Sc6PtSe2 (space group P-62m)
functional: MACE-MPA-0 (machine-learned potential)
elastic constant C44: 50.30 GPa
Poisson's ratio (Hill average): 0.328
longitudinal speed of sound in a polycrystal: 4.660 km/s
transverse speed of sound in a polycrystal: 2.359 km/s
elastic Debye temperature: 289.2 K

Co2Ni2Cu3(0001) (space group R-3m), slab thickness = 14.3 Å
functional: GGA-PBEsol
surface energy: 2.23 J/m²

W3VS7Se (space group P3m1)
functional: PBEsol+DMFT
largest lasting moment of a d shell in the paramagnet: 0.501 μB
largest instantaneous moment of a d shell: 1.832 μB

In5GaP4Sb2 (space group P3m1), neutral Sb_In defect (site 3 of 5), 36-atom supercell, elemental reference states
functional: LDA
remark: doubtful: it includes the strain energy of another functional's geometry
formation energy: 1.39 eV

ZrTi4VN6 (space group P1)
functional: rev-vdW-DF2
density of states within about 0.4 eV of the Fermi level: 0.460 states/eV per atom

Mg2RhAu(110) (space group P4/mmm), slab thickness = 13.7 Å
functional: GGA-PBEsol
density of states within about 0.2 eV of the Fermi level: 0.342 states/eV per atom

Ga5As4Sb(100) (space group I-4), slab thickness = 18.2 Å
functional: HSE
calculated smallest direct gap: 1.590 eV

Bi3Se4 (space group R-3m), 2D form, number of layers: 2
functional: r²SCAN+D3(BJ)
density of states within about 0.2 eV of the Fermi level: 0.351 states/eV per atom

Ni4Cu3Al(100) (space group I4/mmm), slab thickness = 5.4 Å
functional: N12
remark: doubtful: it includes the strain energy of another functional's geometry
surface energy: 2.06 J/m²

Mn6ZnGeN2 (space group P4/mmm), Mg_Zn defect, sublattice concentration 1/4
functional: GGA-PBEsol
substitution energy: 0.31 eV

SrCdSbBr (space group R-3m), Se_Sb defect, sublattice concentration 1/8
functional: vdW-DF2
remark: doubtful: it includes the strain energy of another functional's geometry
substitution energy: -0.73 eV

Sr2FeO3F (space group I4mm), neutral Sr vacancy (next to 4 F and 5 O), 28-atom cell, from the pure elements
functional: vdW-DF2
remark: doubtful: it includes the strain energy of another functional's geometry
formation energy: 5.93 eV

Cd8Se3Te5 (space group Cm), Zn_Cd defect (site 5 of 5), sublattice concentration 1/16
functional: GGA-PBEsol
substitution energy: -0.04 eV

HfSnSi2O8 (space group Cmmm), neutral Va_O defect (next to 2 Si), 24-atom supercell, elemental reference states
functional: TPSS
remark: doubtful: it includes the strain energy of another functional's geometry
formation energy: 6.27 eV

YCoAl2, slab model of the (001) surface, slab thickness of about 14 Å
functional: GGA-PBEsol
density of states within about 0.2 eV of the Fermi level: 0.646 states/eV per atom

ScBi2SbTe6 (space group Pm), sheet, 2 layers
functional: PET-OMAD-S+D3(BJ) (machine-learned potential)
cleavage energy: 0.72 J/m²

ScAl4N5 (space group I-4m2), Er substituting for Sc, 1 in 5
functional: GGA-PBEsol
substitution energy: 1.28 eV

Ta2NbWRu2 (space group Cmmm), (100) surface, 4.4 Å film
functional: r²SCAN
work function: 4.40 eV

Sc2Pt3Al (space group R-3m)
functional: r²SCAN+rVV10
density of states within about 0.4 eV of the Fermi level: 0.491 states/eV per atom

NaP (sodium monophosphide) (space group P2_12_12_1), (001) face, slab thickness = 15.1 Å
functional: r²SCAN
surface energy: 0.35 J/m²

NiTeO4 (space group Imma), neutral Li interstitial, 24-atom cell
functional: HSE
remark: not the ground state; doubtful: the moment doesn't fit the electron count, so bands are partly filled on this k-mesh
calculated widest gap near the Fermi level: 1.659 eV
calculated gap between filled and empty levels: 0.000 eV
net spin moment of the cell: 8.75 μB
largest spin moment on one atom: 1.732 μB

FrZnBi, (11-20) film, about 9 Å thick, with Sb for the outermost Bi
functional: HSE
ionization energy: 3.79 eV

Pt7SnSb2(100) (space group I4/mmm), slab thickness = 7.9 Å
functional: BEEF-vdW
work function: 4.86 eV

kesterite copper zinc germanium sulfide (space group I-4), Ga_Zn defect, sublattice concentration 1/4
functional: r²SCAN
lattice constant a: 5.335 Å
lattice constant c: 10.54 Å
mean distance from the doped site to its 4 nearest neighbours: 2.310 Å
change in volume per atom: 1.231 %

Ba3Ti2SnO9 (space group Cmm2), neutral Ba_Ti defect, 30-atom host supercell
functional: HSE
remark: doubtful: the result may have an error that comes from the set-up or the analysis
mean outward shift of the defect site's first shell of neighbours: 0.368 Å

Na2TlPS4(100) (space group I-42m), slab thickness = 3.5 Å
functional: HSE
electron affinity: 3.44 eV

KZnB3O6 (space group P-1), neutral Zn interstitial, 44-atom cell, from the pure elements
functional: HSE
formation energy: 2.54 eV

CuSe2Cl (space group P2_1/c)
functional: r²SCAN+D3(BJ)
hole mass (harmonic mean over directions): 1.208 m_e

WMoRuRh (space group Pmmm)
functional: r²SCAN
density of states within about 0.4 eV of the Fermi level: 0.745 states/eV per atom

FePt2Ni(100) (space group I-4m2), slab thickness = 3.7 Å
functional: AM05
density of states within about 0.2 eV of the Fermi level: 1.105 states/eV per atom
largest spin moment on one atom: 3.242 μB

Au2In (space group Cmc2_1)
functional: EV93
density of states within about 0.4 eV of the Fermi level: 0.301 states/eV per atom

Fe12PdPt3 (space group Im-3m)
functional: MACE-MPA-0 (machine-learned potential)
bulk modulus: 160 GPa